Simulation summary

Within r2SCAN, B substituting for N (next to 2 Nb and 4 Ti) in Ti3Nb2C2N3 (I4/mmm) (1 in 15) is found to have a lattice constant a of 3.079 Å, a length of lattice vector c of 21.78 Å, a ⟨dNN⟩ (dopant site, 6-fold coordination) of 2.166 Å and a ΔV/V (per-atom volumes) of 0.573 %.
Within r2SCAN+SOC, the (110) surface of Ta5Cu (C2/m) (9.6 Å film) is found to have a vacuum work function of 3.82 eV.
Within r2SCAN, Cu6SeS3Cl4 (R3) is found to have a ΔHf of -0.32 eV/atom.
Within PBEsol, a neutral Ge vacancy defect (site 1 of 3) in La2Ir3RhGe4 (P-4m2) (30-atom cell, chemical potentials of the pure elements) is found to have a defect formation energy of 2.35 eV.
Within r2SCAN, CsBaIrH6(110) (F-43m) (d_slab = 5.8 Å) is found to have a calculated band-gap energy of 3.16 eV.
TaCu5(101) (P4/mmm) (d_slab = 5.2 Å) was studied in HSE06, where its calculated band-gap energy equals 0.00 eV.
Within LDA, a N dopant on a S site (site 3 of 4) in TiSn3S8 (P-3m1) (1 out of 24) is found to have a net magnetic moment of the simulation cell (spin only) of 1 μ_B and a maximum local spin moment of 0.637 μ_B.
Within PET-OMat-S (machine-learned potential), HfCoPt2 (P4/mmm) is found to have a shear modulus (VRH average) of 112.8 GPa, a VRH-averaged elastic modulus E of 289.1 GPa, a single-crystal elastic constant C11 of 318.1 GPa, a single-crystal elastic constant C12 of 172.6 GPa, a single-crystal elastic constant C13 of 163.7 GPa and a single-crystal elastic constant C33 of 346.4 GPa.
Within r2SCAN, hexagonal Ni3Sn is found to have a lattice constant a of 5.245 Å, a length of lattice vector c of 4.208 Å, a density of 9.765 g/cm^3, an average distance from each atom to its closest neighbor of 2.538 Å and a separation of the closest pair of atoms of 2.509 Å. Measurements on it find a = 5.286, c = 4.242 Å (Mg3Cd type (D0_19), low-temperature form).
NiBiTe (Pmn21) was studied in HSE06, where its calculated band-gap energy equals 0.00 eV.
Mg2AgGaS4 (I-42m) was studied in r2SCAN, where its hole effective mass (harmonic mean over directions) equals 2.006 m_0.
Within SCAN, Hf5GaSb3 (P6_3/mcm) is found to have a D(E) averaged from about 0.4 eV below to about 0.4 eV above EF of 0.386 states/eV per atom.
CaNi2O5 (Pmmn) was studied in PET-OMat-S (machine-learned potential) (remark: without LO-TO splitting), where its highest-frequency Γ mode without LO–TO splitting equals 800 1/cm.
An As dopant on a Cu site in delafossite LaCuO2 (1 out of 8) was studied in r2SCAN+D4, where its net magnetic moment of the simulation cell (spin only) equals 2 μ_B.
V2CGe (R3m) was studied in vdW-DF2, where its D(E) averaged from about 0.2 eV below to about 0.2 eV above EF equals 0.689 states/eV per atom and its average Fermi velocity equals 2.843 10⁵ m/s.
Within LDA, a N dopant on a P site (site 1 of 4) in Ga5AlP6 (Pmm2) (1 out of 12) is found to have a calculated largest energy gap near the Fermi level of 0.500 eV and a calculated energy of the lowest unoccupied state relative to the highest occupied state of 0.500 eV.
ordered Cd0.25Hg0.5Zn0.25S(100) (I-42m) (d_slab = 8.6 Å) was studied in LDA (remark: doubtful: it includes the strain energy of another functional's geometry), where its E_surf equals 0.86 J/m².
Within HSE06, LaLuGa2O6 (R32) is found to have an electron band mass of 0.41 m_0.
Within r2SCAN+rVV10, an Al dopant on a Pt site in Zr4PtCu (P4/mmm) (1 out of 4) is found to have a D(E) averaged from about 0.4 eV below to about 0.4 eV above EF of 0.706 states/eV per atom.
A neutral Hf vacancy (next to 3 C and 3 N) in Hf8C5N3 (R-3m) (32-atom cell) was studied in r2SCAN, where its average outward breathing displacement of the defect's nearest neighbours equals 0.115 Å and its maximum atomic displacement in the host lattice equals 0.139 Å.
A (010)-oriented film of ordered Mg0.2Cd0.2Zn0.6Te (approximately 9 Å thick, indexed in the ordered unit cell, with O on the outermost Te sites) was studied in PBEsol, where its ionisation energy equals 5.25 eV.
Sn5S6(010) (C2/m) (d_slab = 11.2 Å) was studied in PBEsol, where its calculated band-gap energy equals 0.39 eV.
Ba2HgSb2 (Cmc21) was studied in PET-OMat-S (machine-learned potential), where its atomic volume equals 39.1 Å3/atom.
Within r2SCAN, a Pt dopant on a Sn site in Sr2PbO4-type Cd2SnO4 (1 out of 4) is found to have a lattice constant a of 5.581 Å, a lattice parameter b of 9.908 Å, a length of lattice vector c of 3.184 Å, a ⟨dNN⟩ (dopant site, 6-fold coordination) of 2.035 Å and a ΔV/V (per-atom volumes) of -0.873 %.
The neutral Pd self-interstitial in Ba8Pd3Cu (R-3m) (24-atom cell, chemical potentials of the pure elements) was studied in SCAN+rVV10 (remark: doubtful: it includes the strain energy of another functional's geometry), where its defect formation energy equals -1.01 eV.
SnGe4Si(010) (Cm) (8.2-Å-thick slab passivated with hydrogen) was studied in PBEsol, where its calculated band-gap energy equals 0.97 eV.
The (101) surface of V5Cr4Zn (P4/mmm) (5.7 Å film) was studied in HSE06, where its D(E) averaged from about 0.2 eV below to about 0.2 eV above EF equals 0.557 states/eV per atom.
Within r2SCAN+D3(BJ), Si substituting for N (next to 4 In and 2 Sc) in YSc2In3N6 (Pmmm) (1 in 24) is found to have a net magnetic moment of the simulation cell (spin only) of 1 μ_B and a maximum local spin moment of 0.265 μ_B.
A (001) film of MoRu6 (about 12 Å thick ({210} on the underlying cubic axes), with Ni for the outermost Ru) was studied in HSE06, where its calculated band-gap energy equals 0.00 eV.
Ba2AuO4(001) (I4/mmm) (d_slab = 6.4 Å) was studied in r2SCAN (remark: doubtful), where its vacuum work function equals 3.11 eV.
Within PBEsol, Ba2SiS4 (Ama2) is found to have a hole effective mass (harmonic mean over directions) of 1.253 m_0.
Within HSE06, LuBiO4 (I41/a) is found to have an atomic volume of 12.7 Å3/atom.